Simulation summary

When GeCl4 on the hydroxylated (001) facet of anatase-phase TiO2 carrying 4.7 terminal OH groups per nm² (intact molecule, surface coverage 0.78 nm^-2) is calculated with r²SCAN+rVV10 (remark: the real surface's reconstruction is left out), the Q_Bader(adsorbate), net is 0.02 e and the adsorption-induced change in vacuum level, ΔE_vac is -0.11 eV. We ran DFT-HSE06 on the silicon-hydrogen pair (Si_{Al}–H_{i}) in corundum (Al2O3) (charge +1, spin 1/2, about C1 symmetry, nucleus: Al with 6 O at 1.87 to 2.00 Å and 1 H at 1.91 Å, 1.91 Å from the atom with the most spin) (remark: this charge is never the stable one) and found that its ²⁷Al quadrupolar coupling constant is -1.29 MHz, its quadrupole asymmetry parameter is 0.60, its net unpaired spin inside the atomic Voronoi polyhedron is 0.005 electrons, its PAW-sphere s spin population of the atom is -0.003 electrons, its atomic p spin population ρ_p (PAW sphere) is 0.001 electrons and its d-orbital spin population in the atom's PAW sphere is 0.007 electrons. We ran DFT-HSE06 on substitutional Nb on the W site next to Se vacancy in freestanding 2H-WSe2 monolayer (remark: not checked against measurements) and found that its pair binding energy (isolated defects minus complex) for neutral pair from neutral constituents is 0.11 eV. When a freestanding [100]-oriented nanowire, 1.29 nm in diameter, of cubic NiAl (space group Pm-3m) (Al16Ni16 per period, 32 atoms in total) is calculated with DFT-r2SCAN, the fraction of bulk bonds broken in the ideal cut (bond cutoff 2.97 Å) is 19 % and the fraction of undercoordinated atoms in the ideal bulk-cut structure is 62 %. We ran DD-PBE0 on HSE06 geometries on the carbon-sulfur pair (CSi–SSi) in diamond cubic Si (q = +1, S = 1/2, approximately C_3v symmetry) (remark: sensitive to the k-mesh) and found that its combined contribution of all carbon atoms to the net spin magnetisation is 0.46 electrons, its combined contribution of all sulfur atoms to the net spin magnetisation is 0.02 electrons and its combined contribution of all silicon atoms to the net spin magnetisation is 0.53 electrons. When the reaction Si-O + HF → Si-F + H-O of one molecule with one Si-O bond in regular-density glassy SiO2 (structure created by bond switching) (at one typical 1.62 Å bond of the attacked SiO4 unit, leaving O shared by 2 Si with a bond angle of 157°, transition-state values) is calculated with r²SCAN+rVV10 (remark: the glass is a bond-switching model), the imaginary wavenumber ν̃‡ with the spectator glass atoms fixed is 314 cm⁻¹, the distance between the attacked Si and the leaving O is 1.79 Å, the Si–F_mol distance at the attacked Si is 1.90 Å, the distance between the attacking molecule's fluorine and the transferring hydrogen is 1.30 Å and the interatomic distance between the departing O and the migrating H is 1.10 Å. We ran DFT-r2SCAN on an arsenic interstitial defect (As_{i}) in orthorhombic Si2CN4 (space group Aea2) and found that its shortest As–N separation, defect charge +3 is 2.01 Å, its shortest As–N separation, defect charge +2 is 2.05 Å, its shortest As–N separation, defect charge +1 is 1.90 Å, its shortest As–C separation, defect charge 0 is 1.91 Å, its shortest As–C separation, defect charge -1 is 1.94 Å and its shortest As–C separation, defect charge -2 is 1.98 Å. When aqueous [NbO(H3SiO4)(OH)3(H2O)]⁻ (octahedral, singlet, ligand bound by 1 O, protonated at O ×3; ligand, in any protonation state: silicate) is calculated with B3LYP-D4/C-PCM with 12 explicit outer waters, the Nb–O(ligand) distance (mean) is 2.064 Å, the mean Nb=O distance is 1.755 Å, the mean Nb–OH bond distance is 2.000 Å, the average niobium–water bond length is 2.575 Å, the number of solute–outer water hydrogen bonds with the solute as donor is 5 and the number of hydrogen bonds donated to the solute by outer-shell water molecules is 7. When the reaction SiH3CH3(g) → SiH2CH3* + H* (dissociative adsorption; SiH2CH3 goes to the Ga atom and H to the Ge atom) at the two atoms of one dimer (bare Ge and bare Ga) on clean Ge(001)-2×1 (2.56 nm² cell) is calculated with r²SCAN+rVV10, the zero-point correction to E_a from the adsorbed state is -0.04 eV, the zero-point correction to E_TS, with the separated reactants as the zero of energy is -0.02 eV and the zero-point vibrational contribution to ΔE_ads in the pre-reaction state is 0.02 eV. We ran harmonic transition-state theory on rev-vdW-DF2 on the reaction CH2OH* → HCHO* + H* on Al-terminated Al3Ti(110) (remark: this method missed its lab check on barriers) and found that its log10 of the forward rate coefficient in s⁻¹ at 200 °C is 7.8, its log10 of the forward rate coefficient in s⁻¹ at 300 °C is 8.7, its log10 of the forward rate coefficient in s⁻¹ at 400 °C is 9.2 and its log10 of the backward rate constant in site⁻¹ s⁻¹ at 300 °C and unit coverages is 4.9. We ran r²SCAN+rVV10 on one H2O molecule in a-SiOCN (11 at.% H, Si40O40N18C10H14 supercell) (at rest in the lowest-energy site of one cell, centered 2.18 Å from the nearest atom of the pristine glass, shortest contact O–H 2.04 Å) (remark: the glass is a bond-switching model; for the intact gas, which may also react with the glass) and found that its rigid-host harmonic ω_max of the guest is 3760 cm⁻¹, its 2nd highest harmonic eigenfrequency of the guest with the glass immobilised is 3670 cm⁻¹, its 3rd highest harmonic frequency of the guest (host atoms fixed) is 1620 cm⁻¹, its guest harm. vib. freq. (4th highest, glass fixed) is 470 cm⁻¹, its guest harm. vib. freq. (5th highest, glass fixed) is 450 cm⁻¹ and its guest harm. vib. freq. (6th highest, glass fixed) is 390 cm⁻¹. We ran harmonic transition-state theory on rev-vdW-DF2 on the reaction SiH3OCH3* → SiH2OCH3* + H* on Si-terminated NbSi2(10-12) (remark: this method missed its lab check on barriers) and found that its log10 of the forward rate coefficient in s⁻¹ at 200 °C is 13.0, its log10 of the forward rate coefficient in s⁻¹ at 300 °C is 13.1, its log10 of the forward rate coefficient in s⁻¹ at 400 °C is 13.1 and its log10 of the reaction probability per gas-surface collision at 300 °C is 0.0.